Computed values

## orthorhombic AlHf2Si2(100) slab (space group Immm), 3.8 Å film
HSE06 results
remark: doubtful: the cells may differ in a second way, such as a distortion that only some of them made, so their differences needn't come from the stated change
density of states within about 0.2 eV of the Fermi energy: 0.519 states/eV per atom

## orthorhombic Pt3Ti3GeSi2 (space group Imm2), Nb replacing Ti (site 1 of 2), 1 in 12
r²SCAN results
unit cell dimension a: 4.174 Å
lattice parameter b: 12.52 Å
unit-cell parameter c: 5.901 Å
mean dopant-site bond length (CN = 4): 2.574 Å
per-atom volume change ΔV/V_0: 0.441 %

## tetragonal SnNi3 (space group I4/mmm), Al replacing Sn, 1 in 8
r²SCAN results
unit cell dimension a: 3.760 Å
unit-cell parameter c: 7.004 Å
mean dopant-site bond length (CN = 12): 2.536 Å
per-atom volume change ΔV/V_0: -1.480 %

## Hf2CSe MAX phase(11-20) slab, 6.8 Å film
r²SCAN results
surface formation energy: 2.23 J/m2

## InBiO4 (space group P2/c)
B3LYP results
computed maximum gap around the Fermi energy: 1.568 eV
computed HOMO-LUMO gap: 1.568 eV

## trigonal NbTa5C6 (space group P-3m1), neutral Nb vacancy, 48-atom cell, from the pure elements
HSE06 results
remark: doubtful: it includes the strain energy of another functional's geometry
formation enthalpy: 4.86 eV

## monoclinic Al4Ga3N7 (space group Cm), Si replacing Ga (site 3 of 3), 1 in 6
r²SCAN+rVV10 results
computed maximum gap around the Fermi energy: 3.498 eV
computed HOMO-LUMO gap: 0.000 eV

## Rb2CdZnF6 (space group Fm-3m)
r²SCAN results
median optical excitation energy: 15.26 eV

## LaNiGe (space group P4/nmm)
r²SCAN results
unit cell dimension a: 4.272 Å
unit-cell parameter c: 6.881 Å

## monoclinic ordered Si3.5Ge2.5C (space group C2)
HSE06 results
remark: doubtful: it includes the strain energy of another functional's geometry
E_form: 0.11 eV atom⁻¹

## tetragonal Co8TaTi3 (space group P-4m2), Hf replacing Ti (next to 12 Co, 2 Ta and 2 Ti), 1 in 6
PBEsol results
unit cell dimension a: 4.669 Å
unit-cell parameter c: 6.605 Å
mean dopant-site bond length (CN = 16): 2.801 Å
per-atom volume change ΔV/V_0: 1.313 %

## orthorhombic ordered NbAs0.125P0.875 (space group Amm2), C replacing P (site 3 of 5), 1 in 14
r²SCAN results
unit cell dimension a: 3.329 Å
lattice parameter b: 6.680 Å
unit-cell parameter c: 22.88 Å
mean dopant-site bond length (CN = 6): 2.396 Å
per-atom volume change ΔV/V_0: -1.640 %

## Mo2S3Te, V substituting for Mo (next to 4 S and 2 Te) in a sheet, 1 in 12
PBEsol results
remark: doubtful
WF: 5.91 eV

## orthorhombic Pt2CoFeO6 (space group Cmmm)
HSE06 results
largest on-site spin moment: 3.703 Bohr magnetons

## orthorhombic ReVMo2Te8 (space group Pmm2), Br replacing Te (next to 2 Mo and 1 Re), 12.5% Br
MS-PBEl results
remark: doubtful
M_tot per cell: 0.820 Bohr magnetons

## tetragonal ZnFe(110) slab (space group P4/mmm), 8.9 Å film
r²SCAN results
density of states within about 0.2 eV of the Fermi energy: 0.607 states/eV per atom
spin polarization near E_F: -44.24 %
largest on-site spin moment: 2.973 Bohr magnetons

## tetragonal TiCs2Br5I (space group I4mm)
LDA results
computed direct band gap: 1.187 eV

## tetragonal AuSrAs(110) slab (space group I41md), 7.7 Å film
HSE03 results
remark: doubtful: it includes the strain energy of another functional's geometry
surface formation energy: 0.57 J/m2

## Ba2AgIn2 (space group C2/m), Mg substituting for In (3-fold site), 1 in 12
rev-vdW-DF2 results
remark: doubtful: it includes the strain energy of another functional's geometry
substitution energy: 0.66 eV

## TiRhCuAl (space group F-43m), neutral Cu vacancy, 32-atom cell, from the pure elements
LDA results
remark: doubtful: it includes the strain energy of another functional's geometry
formation enthalpy: 0.86 eV

## tetragonal CuY3(110) slab (space group P4/mmm), 9.8 Å film
HSE06 results
computed electronic band gap: 0.00 eV

## cubic IrV2Ti(110) slab (space group F-43m), 8.5 Å film
PBEsol results
density of states within about 0.2 eV of the Fermi energy: 1.220 states/eV per atom

## WPd6Ga (space group P4/mmm)
r²SCAN results
unit cell dimension a: 3.890 Å
unit-cell parameter c: 7.837 Å
mass density: 12.49 g/cm^3
average distance from each atom to its closest neighbor: 2.735 Å
average distance from Ga to its 12 nearest neighbors: 2.778 Å

## SnS2, Sb replacing S in a sheet, 1 in 24
LDA results
remark: doubtful: it includes the strain energy of another functional's geometry
substitution energy: 2.49 eV